Calculated properties

## monoclinic P3 S2 Te1 Y6 (C2/m)
HSE results
average volume per atom: 23 Å³ per atom

## triclinic Al3 Ga1 In4 O12 (P-1)
GGA-PBEsol results
remark: doubtful
directional harmonic mean hole mass ⟨1/mh*⟩⁻¹: 2.610 mₑ

## monoclinic Ba4 I4 S1 Se3 (C2)
HSE results
mass density: 4.648 g/cm^3
⟨dNN⟩: 3.017 Å
cell parameter a: 19.36 Å
unit cell dimension b: 6.284 Å
cell length c: 8.331 Å
angle β between the conventional lattice vectors a and c: 110.8 °

## Rb2SeCl4Br2 (I4/mmm)
DD-PBE0 results
theoretical bandgap energy: 3.6 eV

## tetragonal K1 Rb3 Te2 (P-4m2)
PBEsol+D3 results
formation enthalpy: -1.1 eV/atom

## monoclinic Cd1 Mg1 Se1 Te1 (Cc)
GGA-PBEsol results
total (electronic + ionic) dielectric constant: 9

## tetragonal Au1 Ta4 (I4/m), +2% biaxial strain in the (110) plane
HISS results
density of states N(E) averaged over approximately EF ± 0.2 eV: 0.620 states/eV per atom
E(ε) − E(0): 9.777 meV atom⁻¹
avg. in-plane stress (+ = tension): 4.170 GPa

## ScAl4As5 (I-4)
GFN1-xTB (tight binding) results
remark: without LO-TO splitting
ω_max(Γ): 395 cm⁻¹